## trigonal Mo6O in P-31m, in the unit cell of Ti6O
PBEsol results
average distance from each atom to its closest neighbor: 2.145 Å
mean first-shell distance at the Mo site: 2.145 Å

## PbSrTi2O6 in Fm-3m, on the lattice of BaSrTi2O6
LDA results
average distance from each atom to its closest neighbor: 2.116 Å
Pb-site bond length averaged over the 12 nearest neighbours: 2.764 Å

## trigonal InGaAlP3 in P3m1, +2.25% biaxial strain in (11-20), no Poisson relaxation
PBEsol results
average distance from each atom to its closest neighbor: 2.421 Å
shortest bond length from Ga to its first coordination sphere: 2.388 Å
longest Ga–neighbour distance in the first coordination sphere: 2.452 Å

## tetragonal Sr2BiNbO6 in P4/mmm, in the unit cell of Sr2InNbO6
PBEsol results
average distance from each atom to its closest neighbor: 2.157 Å
Bi-site bond length averaged over the 6 nearest neighbours: 2.096 Å

## As2S2Te in I41md, on the lattice of Ga2S2Te
PBEsol results
average distance from each atom to its closest neighbor: 2.522 Å
As-site bond length averaged over the 4 nearest neighbours: 2.593 Å

## ZnSiO3 in Ibam, +3% biaxial strain in the (001) plane, other dimensions held
PBEsol results
average distance from each atom to its closest neighbor: 1.722 Å
shortest bond length from O to its first coordination sphere: 1.657 Å
longest O–neighbour distance in the first coordination sphere: 1.661 Å

## orthorhombic SrPbPI in Pmm2, in the unit cell of BaPbPI
PBE results
average distance from each atom to its closest neighbor: 2.938 Å
Sr-site bond length averaged over the 4 nearest neighbours: 3.119 Å

## tetragonal TlGaBi2 in P-4m2, in the unit cell of InGaBi2
PBEsol results
average distance from each atom to its closest neighbor: 3.211 Å
Tl-site bond length averaged over the 12 nearest neighbours: 3.388 Å

## BaNiS2 in P4/nmm, +2% uniaxial strain along [001], other dimensions held
PBE results
average distance from each atom to its closest neighbor: 2.541 Å
shortest bond length from Ni to its first coordination sphere: 2.337 Å
longest Ni–neighbour distance in the first coordination sphere: 2.342 Å

## monoclinic Ru3CoNi4 in P2/m, +3.38% [001]/[010] shear strain
PBEsol results
average distance from each atom to its closest neighbor: 2.493 Å
shortest bond length from Ru to its first coordination sphere: 2.491 Å
longest Ru–neighbour distance in the first coordination sphere: 2.600 Å

## trigonal HfS2 in P-3m1, in the unit cell of PtS2
PBE+D3(BJ) results
average distance from each atom to its closest neighbor: 2.461 Å
Hf-site bond length averaged over the 6 nearest neighbours: 2.461 Å

## trigonal CuGaS2 in P3m1, under biaxial strain of -1% in the (0001) plane
PBEsol results
remark: doubtful
average distance from each atom to its closest neighbor: 2.222 Å
shortest bond length from S to its first coordination sphere: 2.197 Å
relative change in the (0001) interplanar spacing: 0.612 %

## tetragonal Ca2ZrTiO6 in P4/mmm, in the unit cell of Sr2ZrTiO6
PBEsol results
average distance from each atom to its closest neighbor: 2.124 Å
Ca-site bond length averaged over the 12 nearest neighbours: 2.847 Å

## ferroelectric orthorhombic ZrO2, +3% [010] uniaxial strain, lateral dimensions fixed
PBE results
average distance from each atom to its closest neighbor: 2.098 Å
shortest bond length from Zr to its first coordination sphere: 2.075 Å
longest Zr–neighbour distance in the first coordination sphere: 2.348 Å

## orthorhombic Na2TeO3 in Pma2, +1.5% [100] uniaxial strain, lateral dimensions fixed
PBEsol results
average distance from each atom to its closest neighbor: 2.045 Å
shortest bond length from Na to its first coordination sphere: 2.318 Å
longest Na–neighbour distance in the first coordination sphere: 2.530 Å

## GeSb2S4, sheet, on the lattice of GeSb2Se4
rev-vdW-DF2 results
average distance from each atom to its closest neighbor: 2.689 Å
thickness t measured between outermost atomic centres: 9.651 Å
mean first-shell distance at the S site: 2.757 Å

## orthorhombic NaCoCl3 in Cmcm, +1.6% biaxial strain in (001), no Poisson relaxation
PBEsol results
average distance from each atom to its closest neighbor: 2.495 Å
shortest bond length from Na to its first coordination sphere: 2.821 Å
longest Na–neighbour distance in the first coordination sphere: 3.086 Å

## Zn2SbBr in P3m1, +3% uniaxial strain along [1-100], other dimensions held
PBE+D3(BJ) results
average distance from each atom to its closest neighbor: 2.591 Å
shortest bond length from Br to its first coordination sphere: 2.681 Å
longest Br–neighbour distance in the first coordination sphere: 3.108 Å

## Pb2SnTiO6 in Pmm2, +4.5% shear strain between [100] and [010]
PBE results
average distance from each atom to its closest neighbor: 2.043 Å
shortest bond length from Sn to its first coordination sphere: 1.965 Å
longest Sn–neighbour distance in the first coordination sphere: 2.078 Å

## β-TiBr3 in P63/mcm, +3.6% biaxial strain in the (0001) plane, other dimensions held
PBE+D3(BJ) results
average distance from each atom to its closest neighbor: 2.565 Å
shortest bond length from Ti to its first coordination sphere: 2.565 Å
longest Ti–neighbour distance in the first coordination sphere: 2.565 Å

## InGa4P2Sb3 in R3m, +1.5% biaxial strain in the (0001) plane, other dimensions held
PBEsol results
average distance from each atom to its closest neighbor: 2.512 Å
shortest bond length from In to its first coordination sphere: 2.592 Å
longest In–neighbour distance in the first coordination sphere: 2.838 Å

## zincospiroffite (Zn2Te3O8), +3% biaxial strain in (001), no Poisson relaxation
PBEsol results
average distance from each atom to its closest neighbor: 1.940 Å
shortest bond length from Zn to its first coordination sphere: 2.032 Å
longest Zn–neighbour distance in the first coordination sphere: 2.248 Å

## Bi2In2Se3TeS2, two-dimensional structure
PBE results
average distance from each atom to its closest neighbor: 2.705 Å
thickness t measured between outermost atomic centres: 7.221 Å
a-axis length: 4.056 Å
unit-cell parameter b: 7.248 Å
In-site bond length averaged over the 6 nearest neighbours: 2.970 Å

## trigonal SnMoS4 in P3m1, in the unit cell of SnMoSe4
rev-vdW-DF2 results
average distance from each atom to its closest neighbor: 2.542 Å
S-site bond length averaged over the 3 nearest neighbours: 2.542 Å